formula  space group  case  theory  remark  result
α-aluminum oxide  No. 167  interstitial copper  DFT (r2SCAN)  the spin is unsure; a lower state may be missing; this charge state isn't settled  local moment on the Cu atom (charge +3, in its PAW sphere) 0.91 μB; local moment on the Cu atom (charge +2, in its PAW sphere) 0.62 μB
wurtzite gallium nitride  -  copper substituting for gallium  DFT (r2SCAN)  the spin is unsure  local moment on the Cu atom (charge -1, in its PAW sphere) 0.55 μB